DFT results

MoOF4* → MoF4* + O* on Mo(110) already carrying 10.7 × 10¹⁴ F adatoms/cm², surface cell area 1.12 nm²
functional: harmonic transition-state theory on rev-vdW-DF2
remark: this method missed its lab check on clean surfaces' barriers; the layer rearranges into a higher form than its reference, and a lower one may exist; an adsorbed state may be short-lived; the layer has a lower arrangement that the search missed; the barrier may be far too high, as the top wasn't joined to the reactant; no saddle, as the path falls straight to the products; may be too fast, as any rise to the separated fragments isn't counted
log10(k1/s⁻¹), forward step, T = 200 °C: 8.5
log10(k1/s⁻¹), forward step, T = 300 °C: 9.3
log10(k1/s⁻¹), forward step, T = 400 °C: 9.8

the reaction H2* → 2 H* on Rh(211) precovered with 2.2 (Cp) per nm², 1.78 nm² cell
functional: harmonic transition-state theory on rev-vdW-DF2
remark: this method missed its lab check on clean surfaces' barriers; the layer rearranges into a higher form than its reference, and a lower one may exist; it may split as it lands
log10(k1/s⁻¹), forward step, T = 200 °C: 12.1
log10(k1/s⁻¹), forward step, T = 300 °C: 12.4
log10(k1/s⁻¹), forward step, T = 400 °C: 12.6

surface reaction MoCl5* + SiH3* → MoCl4* + SiH3Cl* on the mixed Mo/Si-terminated (110) surface of tetragonal MoSi2
functional: harmonic transition-state theory on RPBE//rev-vdW-DF2
log₁₀(k1/s⁻¹), forward step, per site with θ = 1 for each adsorbed reactant, T = 200 °C: 5.6
log₁₀(k1/s⁻¹), forward step, per site with θ = 1 for each adsorbed reactant, T = 300 °C: 6.8
log₁₀(k1/s⁻¹), forward step, per site with θ = 1 for each adsorbed reactant, T = 400 °C: 7.7
300 °C reverse rate constant per site at unit coverages, log10(k/s⁻¹): 3.5

SiH3CH3(ads) → SiH2CH3(ads) + H(ads) on Si-terminated tetragonal WSi2(112), CH3-precovered at 4.8 nm⁻², surface cell area 1.24 nm²
functional: harmonic transition-state theory on r2SCAN+rVV10//rev-vdW-DF2
remark: the same calculation in rev-vdW-DF2 missed its lab check on clean surfaces' barriers; the surface itself rearranges; the layer rearranges into a higher form than its reference, and a lower one may exist; the barrier may be too low, as DFT didn't follow the whole path; DFT didn't follow the whole path
log10(k1/s⁻¹), forward step, T = 200 °C: 3.8
log10(k1/s⁻¹), forward step, T = 300 °C: 5.1
log10(k1/s⁻¹), forward step, T = 400 °C: 6.0
300 °C reverse rate constant per site at unit coverages, log10(k/s⁻¹): 3.1
log10 of the probability of reaction per impinging gas molecule at 300 °C, provided the layer does not block it: -8.2